Calculated properties

When ordered GeSe0.25Te0.75 (C2/m, No. 12) is calculated with SCAN (remark: doubtful: it includes the strain energy of another functional's geometry), the enthalpy of formation is -0.1 eV/atom.
We ran r²SCAN on InAl2P3 (P3m1, No. 156) and found that its hole effective mass (harmonic mean over directions) is 0.329 m_e.
We ran SevenNet-l3i5+D3(BJ) (machine-learned potential) on SnGeSi4N8 (Pm, No. 6) (remark: without LO-TO splitting) and found that its highest-frequency Γ mode without LO–TO splitting is 1020 cm-1.
When ordered AlAs0.5P0.5 (P-4m2, No. 115) (under uniaxial strain of +1.5% in the [001] direction) is calculated with DFT-LDA, the lattice parameter a is 3.894 Å, the c-axis length is 5.613 Å, the crystallographic density Dx is 3.119 g/cc, the mean distance to the closest neighbouring atom is 2.386 Å, the shortest bond length from P to its first coordination sphere is 2.372 Å and the longest P–neighbour distance in the first coordination sphere is 2.372 Å.
We ran r²SCAN on trigonal magnesium antimonide (with the lattice vectors of Mg3Bi2) and found that its mean distance to the closest neighbouring atom is 2.934 Å and its average distance from the Sb site to its 7 nearest neighbors is 3.024 Å.
We ran GGA-PBEsol on YCuOS (Pmm2, No. 25) (at 15 GPa) (remark: doubtful) and found that its shortest bond length from Cu to its first coordination sphere is 2.007 Å.
When CeO (R3m) is calculated with GGA-PBE (remark: not the ground state), the atomic volume is 21 Å³ per atom.
When NaH6TeO6F (R3, No. 146) (under uniaxial strain of -1.6% in the [0001] direction) is calculated with GGA-PBE (remark: doubtful), the hole effective mass (harmonic mean over directions) is 6.022 m_e.
We ran DFT-LDA on MnNi3 (Pm-3m) (+0.8% biaxial strain in the (110) plane) (remark: doubtful) and found that its D(EF) is 1.527 states/eV per atom.
We ran HSE on CuAu-type In0.5Ga0.5P and found that its calculated minimum direct energy gap is 1.792 eV. As measured, In0.5Ga0.5P (alloy, F-43m) has a band gap of 1.85 eV (direct).
When scandium oxysulfide (P63/mmc, No. 194) (under uniaxial strain of +1.5% in the [1-100] direction) is calculated with HSEsol, the calculated minimum direct energy gap is 3.656 eV.
When SnGeSi2O8 (P3m1, No. 156) is calculated with MACE-MPA-0+D3(BJ) (machine-learned potential) (remark: without LO-TO splitting), the highest-frequency Γ mode without LO–TO splitting is 1134 cm-1.
When Mg3Cu2O5 (Immm, No. 71) is calculated with PBE+D3, the magnetic moment is 0.2 μB/atom.
We ran GGA-PBEsol on VNbO4 (I-4m2, No. 119) (biaxially strained by +0.5% in the (100) plane) and found that its DOS within ~0.2 eV of EF is 0.572 states/eV per atom, its spin polarization around the Fermi energy is 89.67 %, its largest atomic spin magnetic moment is 1.656 μ_B, its energy difference ΔE with respect to the unstrained lattice is 0.280 meV per atom and its average in-plane stress (σxx + σyy)/2 (tensile > 0) is 1.174 GPa.
We ran GGA-PBE on RbKBrI (P4/mmm, No. 123) (remark: without LO-TO splitting) and found that its highest-frequency Γ mode without LO–TO splitting is 102 cm-1.
We ran PET-OMAD-S (machine-learned potential) on lanthanum monotelluride (Fm-3m, No. 225) (with the lattice vectors of LaSe) and found that its elastic stiffness c11 is 342.1 GPa, its elastic stiffness c12 is 43.14 GPa and its elastic stiffness c44 is -2.81 GPa.
When NbMo3S3Se2Te3 (Pm) (+2.25% uniaxial strain along [100], other dimensions held) is calculated with PBE+D3(BJ), the energy difference ΔE with respect to the unstrained lattice is 4.570 meV per atom and the uniaxial stress (tension positive) is 3.285 GPa.
When MnFePtNi9 (P3m1, No. 156) is calculated with PET-OMat-S (machine-learned potential), the frequency of the lowest Γ-point optical mode (negative values denote imaginary frequencies) is 99.04 cm-1.
We ran PET-MAD-S 1.6 (machine-learned potential) on BiSbTe4 (C2/m, No. 12) and found that its highest phonon frequency at q = 0 for the cell used in the calculation is 140.5 cm-1.
When ordered InSe0.25S0.75 (Pm, No. 6) is calculated with PET-OMAD-S+D3(BJ) (machine-learned potential) (remark: without LO-TO splitting), the highest-frequency Γ mode without LO–TO splitting is 304 cm-1.
When SnZn2O3 (P3m1) is calculated with GGA-PBEsol, the crystallographic density Dx is 6.025 g/cc, the mean distance to the closest neighbouring atom is 2.017 Å, the lattice parameter a is 3.275 Å, the c-axis length is 17.66 Å and the average distance from the Sn site to its 4 nearest neighbors is 2.321 Å.
When ZrMoN2 (P3m1, No. 156) is calculated with GGA-PBE (remark: doubtful: it includes the strain energy of another functional's geometry), the enthalpy of formation is -0.8 eV/atom.
We ran PET-OMat-S (machine-learned potential) on ScNbO4 (Cmmm) (+3% uniaxial strain along [010]) and found that its energy difference ΔE with respect to the unstrained lattice is 7.547 meV per atom and its uniaxial stress (tension positive) is 6.272 GPa.
When zinc-blende gallium nitride is calculated with GGA-PBE, the crystallographic density Dx is 5.907 g/cc, the mean distance to the closest neighbouring atom is 1.970 Å, the lattice parameter a is 4.549 Å and the average distance from the N site to its 4 nearest neighbors is 1.970 Å. Experimentally, it has a density of 6.08 g/cm³ (zincblende) and a = 4.52 Å (β).